Simulation summary

CrAlPt2O8 (space group Immm, No. 71) | r²SCAN | hyperbolic spectral bandwidth Δ(ħω): 0.00 eV | mean imaginary dielectric constant ε₂ due to interband transitions at wavelengths of 800 to 2500 nm: 6.6
PdRh4Ni (space group P4/mmm, No. 123) | r²SCAN | hyperbolic spectral bandwidth Δ(ħω): 0.00 eV | mean imaginary dielectric constant ε₂ due to interband transitions at wavelengths of 800 to 2500 nm: 86
In4AgIr (space group I4/mcm, No. 140) | r²SCAN | hyperbolic spectral bandwidth Δ(ħω): 0.00 eV | mean imaginary dielectric constant ε₂ due to interband transitions at wavelengths of 800 to 2500 nm: 45
Ge5SbTe4 (space group I4/mmm) | r2SCAN+rVV10 | hyperbolic spectral bandwidth Δ(ħω): 0.00 eV | mean imaginary dielectric constant ε₂ due to interband transitions at wavelengths of 800 to 2500 nm: 101
ZnRh2Sr2 (space group Immm, No. 71) | r²SCAN | hyperbolic spectral bandwidth Δ(ħω): 0.00 eV | mean imaginary dielectric constant ε₂ due to interband transitions at wavelengths of 800 to 2500 nm: 22
PdAgTe (space group P4/nmm, No. 129) | r²SCAN | hyperbolic spectral bandwidth Δ(ħω): 0.00 eV | mean imaginary dielectric constant ε₂ due to interband transitions at wavelengths of 800 to 2500 nm: 16
Ti4CNS2 (space group P-3m1, No. 164) | r²SCAN | hyperbolic spectral bandwidth Δ(ħω): 0.00 eV | mean imaginary dielectric constant ε₂ due to interband transitions at wavelengths of 800 to 2500 nm: 32
SnAg5Mg3 (space group P63/mcm, No. 193) | r²SCAN | hyperbolic spectral bandwidth Δ(ħω): 0.00 eV | mean imaginary dielectric constant ε₂ due to interband transitions at wavelengths of 800 to 2500 nm: 53
ThTc2 (space group P63/mmc) | r²SCAN | hyperbolic spectral bandwidth Δ(ħω): 0.00 eV | mean imaginary dielectric constant ε₂ due to interband transitions at wavelengths of 800 to 2500 nm: 70
PdIrZr3 (space group Cmcm, No. 63) | r²SCAN | hyperbolic spectral bandwidth Δ(ħω): 0.00 eV | mean imaginary dielectric constant ε₂ due to interband transitions at wavelengths of 800 to 2500 nm: 53
Cu4Y3Si4 (space group Immm, No. 71) | r²SCAN | hyperbolic spectral bandwidth Δ(ħω): 0.00 eV | mean imaginary dielectric constant ε₂ due to interband transitions at wavelengths of 800 to 2500 nm: 33
Mo4Ta3Ti2 (space group P-3m1, No. 164) | r²SCAN | hyperbolic spectral bandwidth Δ(ħω): 0.00 eV | mean imaginary dielectric constant ε₂ due to interband transitions at wavelengths of 800 to 2500 nm: 46
GaAu3Mg4 (space group P4/mmm, No. 123) | r²SCAN | hyperbolic spectral bandwidth Δ(ħω): 0.00 eV | mean imaginary dielectric constant ε₂ due to interband transitions at wavelengths of 800 to 2500 nm: 40
Zn3Sr2Ge (space group Fmmm, No. 69) | r²SCAN | hyperbolic spectral bandwidth Δ(ħω): 0.00 eV | mean imaginary dielectric constant ε₂ due to interband transitions at wavelengths of 800 to 2500 nm: 38
Al2NiSc (space group Cmcm, No. 63) | r²SCAN | hyperbolic spectral bandwidth Δ(ħω): 0.00 eV | mean imaginary dielectric constant ε₂ due to interband transitions at wavelengths of 800 to 2500 nm: 29
Ti2W5 (space group R-3m) | r²SCAN | hyperbolic spectral bandwidth Δ(ħω): 0.00 eV | mean imaginary dielectric constant ε₂ due to interband transitions at wavelengths of 800 to 2500 nm: 44